| crystal | theory | remark | E_m of interstitial N along [001] [eV] | E_m of interstitial N along [1-30] [eV] |
|---|---|---|---|---|
| grain boundary diffusion of N along the Σ5 (310)[001] symmetric tilt grain boundary in fcc Cu | DFT-r2SCAN | this method missed its lab check | 0.64 | 1.03 |